Computed values

hexagonal TiMoN₂ in P6̄m2, +1.6% biaxial strain in the (0001) plane | GGA-PBE | strain perpendicular to the (0001) plane: -0.575 %
trigonal InGaNSb in P3m1, +1% biaxial strain in the (0001) plane | GGA-PBEsol | strain perpendicular to the (0001) plane: -0.635 %
trigonal HfSiC₂ in P3m1, +1.5% biaxial strain in the (0001) plane | GGA-PBE | strain perpendicular to the (0001) plane: -0.772 %
rhombohedral Co₃Pd in R3̄m, -1% biaxial strain in the (0001) plane | GGA-PBEsol | strain perpendicular to the (0001) plane: 0.644 %
rhombohedral CoNi₃Si₈ in R3̄m, +0.5% biaxial strain in the (0001) plane | GGA-PBE | strain perpendicular to the (0001) plane: -0.326 %
8H-ZnS, +2.4% biaxial strain in the (0001) plane | r²SCAN | strain perpendicular to the (0001) plane: -1.392 %
hexagonal MoSeTe in P6̄m2, +0.75% biaxial strain in the (0001) plane | rev-vdW-DF2 | strain perpendicular to the (0001) plane: -0.331 %
rhombohedral InGaMgO₄ in R3m, +3% biaxial strain in the (0001) plane | GGA-PBEsol | strain perpendicular to the (0001) plane: -2.694 %